{"formula": "Pt5Pb3", "sg": "Cmmm", "xc": "PET-OMat-S (machine-learned potential)", "remark": "doubtful: it relaxed to a cell whose proportions differ from the given one's by over 8%", "minimum optical phonon frequency ω_min at the Γ point (imaginary modes negative) [1/cm]": -28.95}
{"formula": "CsAgBr₂", "sg": "R-3m, rhombohedral", "xc": "r²SCAN", "ΔEf [eV per atom]": -1.26}
{"formula": "Ti₃AuN", "sg": "Pm-3m, cubic", "case": "+3% biaxial strain in the (001) plane, other dimensions held", "xc": "HSE", "calculated band gap [eV]": 0.00}
{"formula": "Ca₄YScS₆", "sg": "C2/m, monoclinic", "case": "on the lattice of Ca4YScSe6", "xc": "r2SCAN+SOC", "average DOS within approximately ±0.4 eV of the Fermi level [states/eV per atom]": 0.423}
{"formula": "SnRuGe", "sg": "F-43m, cubic", "xc": "HSE", "average DOS within approximately ±0.2 eV of the Fermi level [states/eV per atom]": 0.656, "Fermi velocity averaged over the Fermi surface [10⁵ m/s]": 6.023}
{"formula": "ZrSnC₂", "sg": "P3m1, trigonal", "xc": "HSE", "remark": "doubtful", "conduction-band effective mass [m_0]": 0.51}
{"formula": "Fr₂LuAgI₅Br", "sg": "I4mm, tetragonal", "xc": "r²SCAN", "mean atomic volume [Å^3/atom]": 42.3}
{"formula": "HfMnGa", "sg": "I4mm, tetragonal", "xc": "DFT-LDA", "shear modulus (VRH average) [GPa]": 71.54, "polycrystalline Young's modulus (Hill) [GPa]": 188.7, "elastic modulus C11 [GPa]": 265.8, "elastic modulus C12 [GPa]": 116.4, "elastic modulus C13 [GPa]": 142.7, "elastic modulus C33 [GPa]": 226.2}
{"formula": "ordered W₀.₁₂₅Mo₀.₈₇₅", "sg": "I4/mmm, tetragonal", "xc": "EAM (force field)", "bulk modulus [GPa]": 280}
{"formula": "CaHfPt₂Sn", "sg": "I-4m2, tetragonal", "xc": "PET-OMat-S (machine-learned potential)", "bulk modulus [GPa]": 103}
{"formula": "YSi2", "sg": "P6/mmm", "xc": "MN12-SX", "average DOS within approximately ±0.2 eV of the Fermi level [states/eV per atom]": 0.571, "Fermi velocity averaged over the Fermi surface [10⁵ m/s]": 7.123}
{"formula": "ordered Mg₀.₈Zn₀.₂O", "sg": "C2/m, monoclinic", "xc": "SG4", "mean atomic volume [Å^3/atom]": 9.4}
{"formula": "In₂Al₂SbAs₃", "sg": "P-4m2, tetragonal", "case": "+1.5% uniaxial strain along [001]", "xc": "HSE", "calculated direct band gap [eV]": 0.947, "elastic strain energy [meV/atom]": 1.133, "σ_uniaxial (tensile > 0) [GPa]": 0.909}
{"formula": "Ba₂TiGeO₆", "sg": "Fm-3m, cubic", "xc": "GGA-PBEsol", "density [g/cm³]": 6.702, "average nearest-neighbour interatomic distance [Å]": 2.117, "a-axis length [Å]": 7.866, "⟨d⟩ from the Ba site to its 12 NNs [Å]": 2.781}
{"formula": "NiAs-type titanium monosulfide", "case": "+1.5% shear strain between [11-20] and [1-100]", "xc": "PET-OMat-S (machine-learned potential)", "elastic strain energy [meV/atom]": 0.793, "shearing stress [GPa]": 1.159}
{"formula": "Au₂P₂Se₃S", "sg": "Cm, monoclinic", "xc": "optB88-vdW", "average DOS within approximately ±0.4 eV of the Fermi level [states/eV per atom]": 0.224}
{"formula": "CoAuCu", "sg": "P3m1, trigonal", "case": "+1% biaxial strain in the (11-20) plane", "xc": "r²SCAN", "strain perpendicular to the (11-20) plane [%]": -0.889}
{"formula": "RbMgSbI6", "sg": "P312", "xc": "HSE", "calculated band gap [eV]": 3.21}
{"formula": "La₂FeAlO₆", "sg": "I4/m, tetragonal", "case": "+3% biaxial strain in the (001) plane", "xc": "SevenNet-0 (machine-learned potential)", "remark": "not the ground state", "elastic strain energy [meV/atom]": 15.73, "average in-plane stress (tensile positive) [GPa]": 6.861}
{"formula": "Cs₅AuO₂Se", "sg": "P4/mmm, tetragonal", "xc": "LAK", "mean atomic volume [Å^3/atom]": 38.7}
{"formula": "LiZn₂GaO₄", "sg": "I-42m, tetragonal", "xc": "r²SCAN", "ΔEf [eV per atom]": -1.94}
{"formula": "Pb2Fe2OS2F2", "sg": "I4/mmm", "case": "at 6 GPa", "xc": "GGA-PBEsol", "minimum optical phonon frequency ω_min at the Γ point (imaginary modes negative) [1/cm]": 55.76}
{"formula": "Pb₃Sn₂Se₂Te₃", "sg": "R3m, rhombohedral", "xc": "MACE-MPA-0 (machine-learned potential)", "bulk modulus [GPa]": 36}
{"formula": "VSn₂S₅Se", "sg": "P3m1, trigonal", "case": "on the lattice of ZrSn2S5Se", "xc": "GGA-PBEsol", "average DOS within approximately ±0.2 eV of the Fermi level [states/eV per atom]": 0.424, "spin polarisation near the Fermi level [%]": 85.83, "largest local spin magnetic moment μ_spin [μ_B]": 1.719}
{"formula": "PdSb2", "sg": "Pnnm", "case": "-1.2% uniaxial strain along [010]", "xc": "r²SCAN", "a-axis length [Å]": 5.402, "lattice constant b [Å]": 6.502, "unit cell dimension c [Å]": 4.068, "density [g/cm³]": 8.135, "average nearest-neighbour interatomic distance [Å]": 2.649, "minimum first-shell distance around Sb [Å]": 2.649, "measured": "unstrained PdSb2 (pyrite, Pa-3): density = 8.625 g/cm³ (298 K)"}
{"formula": "Mo₄ZnSiC₂", "sg": "P-6m2, hexagonal", "xc": "r²SCAN", "remark": "doubtful: the average over energy may be far from the value at the Fermi level itself, and can even change the other way", "average DOS within approximately ±0.2 eV of the Fermi level [states/eV per atom]": 0.454}
{"formula": "BaSr₂Al₃Sn₃H₃", "sg": "R3, rhombohedral", "xc": "GGA-PBEsol", "remark": "without LO-TO splitting", "highest optical phonon frequency at Γ [1/cm]": 1264}
{"formula": "K₂BaMgP₂", "sg": "P-4m2, tetragonal", "xc": "PET-MAD-S 1.6 (machine-learned potential)", "remark": "without LO-TO splitting", "highest optical phonon frequency at Γ [1/cm]": 263}
{"formula": "Pb₂SeBr₂", "sg": "R-3m, rhombohedral", "xc": "rVV10", "bulk modulus [GPa]": 25}
{"formula": "Sr3CuAg2As3", "sg": "R32", "xc": "DFT-LDA", "calculated band gap [eV]": 0.00}
{"formula": "InGaBi2", "sg": "P3m1", "xc": "PET-OMAD-S (machine-learned potential)", "mean atomic volume [Å^3/atom]": 34.8}
{"formula": "TiPt4Al", "sg": "Cmmm", "case": "+3% biaxial strain in the (001) plane", "xc": "PET-MAD-S 1.6 (machine-learned potential)", "minimum optical phonon frequency ω_min at the Γ point (imaginary modes negative) [1/cm]": 49.67}